DFT results

bare Cu(111), etch step CF4(g) → CF3 (on 1 Cu) + F (on 3 Cu) (CF4 breaking its C-F bond), 0.88 nm² cell
functional: r²SCAN+rVV10
remark: not checked against measurements
adsorption energy before reaction (negative if bound): -0.20 eV
reaction energy with the separated reactants as the zero of energy: -0.16 eV

oxygen vacancy (V_O) close to the interface between amorphous SiO2 and amorphous InGaZnO4, 0.8 Å into the amorphous InGaZnO4 from interface 1, at a site bonded to 1 Ga + 1 In + 1 Si
functional: HISS
remark: one site in one model; one charge is only metastable; the glass itself may hold the carrier; a lower structure may be missing; the same calculation in HSE06 missed its lab check
(+2/+1) charge transition level above the VBM of amorphous InGaZnO4: 4.48 eV
(+2/0) charge transition level above the VBM of amorphous InGaZnO4: 3.87 eV

gas-phase conversion of MoCl4 to Mo(SiH3)Cl3 via silylation by SiH4 with release of HCl
functional: transition-state theory with Eckart tunneling on r²SCAN-D4//ωB97X-D3(BJ)
remark: not checked against measurements
log10 k_HPL at 100 °C (k in cm³/molecule/s): -29.4
log10 k_HPL at 200 °C (k in cm³/molecule/s): -25.8
log10 k_HPL at 300 °C (k in cm³/molecule/s): -23.3
log10 k_HPL at 400 °C (k in cm³/molecule/s): -21.6

electron-attachment-induced cleavage of vapor-phase MnOF into neutral MnO and the atomic fluorine anion
functional: PBE0-D3(BJ)//ωB97X-D3(BJ)
remark: not checked against measurements
thermochemical threshold Eth(0 K): 1.50 eV

pseudomorphic Ti on clean cubic TaN(100)
functional: r²SCAN+rVV10
pseudomorphic biaxial strain against a bcc (100) layer at unchanged atomic volume (positive if stretched): -4.6 %

Mn at the coincidence boundary between Mo (110) and 3C-SiC (111) terminated by Si, one solute atom per 0.84 nm², matched at 6:5 surface cells, rotated by 19.5°, SiC strained by 2.3% and 0.2%
functional: r²SCAN
remark: not checked against measurements; an idealized interface, with no sites tried inside the SiC
energy change on moving the solute from a substitutional site in bulk Mo to the most stable segregation site: -0.39 eV

InGaZnO4 (amorphous, quench rate = 270 K/ps), Ga atom (bonded to 5 O; 2.93 Å from the defect) at interstitial H (charge -1; as H on metal; nearest metals Zn at 1.6 Å, In at 2.1 Å, Ga at 2.3 Å, Ga at 2.9 Å and Ga at 3.0 Å)
functional: LAK on r²SCAN geometries
remark: such values missed their lab check; a learned potential made the glass; usually not the lowest form at this charge
NQCC C_Q for Ga-71: 18.9 MHz

GaAs (F-43m), in compression along [110], other stresses relaxed
functional: RPBE
remark: past the first instability in r2SCAN
compressive load per unit instantaneous area at 16% axial shortening: 20.5 GPa
compressive load per unit instantaneous area at 17% axial shortening: 20.2 GPa
compressive load per unit instantaneous area at 18% axial shortening: 18.2 GPa

reaction C2H2* + O* → CHC* + OH* on the Co(0001) surface
functional: optB88-vdW//rev-vdW-DF2
remark: not checked against measurements
reaction energy E_rxn, non-interacting separate adsorbates: 0.57 eV

the gas-phase dissociative electron attachment e⁻ + Al(acac) → Al + acac⁻, acac: acetylacetonato
functional: B2GP-PLYP-D3(BJ)//ωB97X-D3(BJ)
remark: not checked against measurements
thermochemical threshold Eth(0 K): 2.44 eV

coherently strained W on Ta(100)
functional: RPBE
remark: the same calculation in r2SCAN+rVV10 missed its lab check on wetting
energy cost per film atom of growing monolayer 1 from strain-free bulk metal (negative when wetting is favoured): 0.63 eV
ΔE per atom for adding monolayer 2 from unstrained bulk metal: 0.12 eV
ΔE per atom for adding monolayer 3 from unstrained bulk metal: 0.25 eV
surface energy change Δγ at 1 ML, with the film metal referenced to its bulk: 0.90 J/m^2
first-layer binding energy per atom with respect to isolated gas-phase atoms (positive if bound): 7.03 eV
energy change per atom on swapping the first monolayer with the substrate's outermost layer: -0.69 eV

the gas-phase reaction AlH(NMe2)2 → AlH(NMe2) + NMe2
functional: a collision-limit estimate on r²SCAN-D4//PBE0-D3(BJ)
remark: not checked against measurements
log10 k∞ (s⁻¹), upper bound, 200 °C: -18.8
log10 k∞ (s⁻¹), upper bound, 300 °C: -12.1
log10 k∞ (s⁻¹), upper bound, 400 °C: -7.4

C on Si's site with added H near the interface of SiO2 on Si(001), 3.8 Å into the Si from interface 1
functional: HSE
remark: one site in one model; this method missed its lab check
defect level (0/-1) above EV of silicon: 1.02 eV

interstitial C near the interface of SiO2 on 4H-SiC(11-20), 0.9 Å into the amorphous SiO2 from interface 1, bonded to 1 C + 2 Si at charge +2, bonded to 1 C + 2 Si at charge -2, Fermi level at the VBM of 4H-SiC, against graphite
functional: HISS
remark: one site in one model; not checked against measurements
formation energy (q = +1): 2.97 eV

methylated amorphous SiO2 (a model of SiOCH), with 2.8 Si-CH3 and 1.4 OH per nm², tricarbonyl(trimethylenemethane)ruthenium adsorbed on a full inhibitor layer of tris(dimethylamino)(methyl)silane (bound by SiMe(NMe2)3 + H* → SiC5H15N2* + C2H7N; 0.7 per nm²), 1.45 nm² cell
functional: transition-state theory on HSE06-D3(BJ)//r²SCAN+rVV10
remark: not checked against measurements; one patch of a glass that a learned potential made; the slab may have a lower form; with estimated vibrations
decadic logarithm of the molecular desorption rate constant in s⁻¹ at 150 °C: 11.3
decadic logarithm of the molecular desorption rate constant in s⁻¹ at 250 °C: 12.5

the reaction cyclo[C(CH(CH3)2)CH2CH2CH(CH3)CHCH]* → cyclo[C(CH(CH3)2)CH2CH2C(CH3)CHCH]* + H* on Ru(0001)
functional: rev-vdW-DF2
remark: not checked against measurements
reaction energy E_rxn, non-interacting separate adsorbates: -0.14 eV